compound & symmetry & theory & result \\
\hline
Mg2Zn4S3Te3 & P3m1 & PET-OMat-S (machine-learned potential) & bulk elastic modulus 48 GPa \\
Sr3CoFe2O6 & P4/mmm & SevenNet-l3i5 (machine-learned potential) & lowest optical phonon frequency at Γ (imaginary shown as negative) 74.43 1/cm \\
ordered CdSe0.5Te0.5 & P4/mmm & MS2 & electronic density of states near the Fermi level (within about 0.2 eV) 0.310 states/eV per atom; ⟨v_F⟩ 4.448 10⁵ m/s \\
MnNiP & P-62m & LAK & net magnetization 1.14 μ_B/atom \\